We ran ωB97M-V//r2SCAN+rVV10 with a CCSD(T) cluster correction on the etch step (*O)2Si(OH)2 + HF(g) → (*O)2SiF(OH) + H2O(g) (HF replacing OH) on hydroxylated α-quartz SiO$_{2}$(0001) surface with a geminal silanol density of 9.7 OH/nm² (1.44 nm² cell) (remark: r2SCAN+rVV10 missed its lab check on barriers) and found that its activation barrier (from the adsorbed state) is 1.25 eV, its transition-state energy (relative to the separated reactants) is 0.80 eV and its reverse barrier (from the adsorbed products) is 1.28 eV.
We ran HSE06-D3(BJ)//r2SCAN+rVV10 on the reaction O-H* + Mo(PhEt)2 → O-Mo(PhEt)(PhEt·H)* (Mo(PhEt)2 = bis(ethylbenzene)molybdenum) at a full inhibitor layer of acetylacetone (enol) (bound by Hacac + OH* → C5H7O2* + H2O; 3.6 per nm²), less one molecule per cell, on amorphous Al2O3 with 7.2 OH per nm² (1.11 nm² cell) (remark: not checked against measurements; a lower path may exist; an unconfirmed saddle; crowded by its periodic images; one patch of a glass that a learned potential made; the slab has a lower form) and found that its activation barrier (from the adsorbed state) is 3.43 eV.
When the reaction SiMe3(NMe2) → SiMe3* + NMe2* (SiMe3(NMe2) = (dimethylamino)trimethylsilane) on Mo(110), with half a layer of O in threefold hollows (2×1) (1.12 nm² cell) is calculated with r2SCAN+rVV10 (remark: this method missed its lab check on barriers), the activation barrier (from the adsorbed state) is 0.58 eV and the transition-state energy (relative to the separated reactants) is -0.35 eV.
When the reaction SiH2Cl* → SiH2* + Cl* (decomposition of an adsorbed fragment; the group's Cl moves to a surface Si atom that is three or more bonds from its site, and its Si atom bonds to a surface Si atom that is two bonds from its site) at the two atoms of one dimer (Si-SiH2Cl and Si-Cl) on Si(001)-2×1 surface with a single subsurface Ge atom beneath the reactive site, otherwise clean (2.36 nm² cell) is calculated with RPBE//r2SCAN+rVV10 (remark: r2SCAN+rVV10 missed its lab check on barriers; a state with two lone dangling bonds may have a lower, spin-polarized form), the activation barrier is 0.83 eV and the reverse barrier is 1.16 eV.
When the reaction NH2* + aniline → NHPh* + NH3 (surface group's replacement) on β-Si3N4(10-10) with 4.5 NH2 and 4.5 NH per nm² (1.32 nm² cell) is calculated with HSE06-D3(BJ)//r2SCAN+rVV10 with a ωB97M-V cluster correction (remark: not checked against measurements), the activation barrier (from the adsorbed state) is 1.78 eV, the transition-state energy (relative to the separated reactants) is 0.85 eV, the reverse barrier (from the adsorbed products) is 1.34 eV and the overall barrier (largest rise from any state to a later one, desorption included) is 1.78 eV.
When the etch step *WOF3 + *F → WOF4(g) (the W is an adatom, and takes F from the terrace) on W(110) with 8.0 F per nm² on its terrace (1.13 nm² cell) is calculated with rev-vdW-DF2//r2SCAN+rVV10 (remark: not checked against measurements), the activation barrier is 0.88 eV, the reverse barrier (from an intermediate) is 0.07 eV and the overall barrier (largest rise from any state to a later one, desorption included) is 3.05 eV.
We ran r2SCAN+rVV10 on the etch step (*Cl)3(*O)(*OH)HfCl → the surface without it + HfCl4(g) (HfCl4 leaving; once the site has reacted with 4 HCl) on clean monoclinic HfO$_{2}$(001) surface (1.06 nm² cell) (remark: not checked against measurements; a lower path may exist; it's only for a move to another site; the saddle may be that of another motion; the surface is metastable, as it has a lower form) and found that its activation barrier (from an intermediate) is 0.53 eV, its reverse barrier (from the adsorbed products) is 1.46 eV and its overall barrier (largest rise from any state to a later one, desorption included) is 2.73 eV.
When the reaction [C2H3O2]* + Ru(EtCp)(dmpd) → dmpd* + [C2H3O2]Ru(EtCp)* (Ru(EtCp)(dmpd) = (2,4-dimethylpentadienyl)(ethylcyclopentadienyl)ruthenium) at a full inhibitor layer of acetic acid (bound by AcOH → C2H3O2* + ½ H2; 5.6 per nm²) on bare (100) face of TiN (1.78 nm² cell) is calculated with optB88-vdW//r2SCAN+rVV10 (remark: not checked against measurements; from a constrained structure, not a true saddle; its electronic state is in doubt), the activation barrier (from the adsorbed state) is 5.66 eV.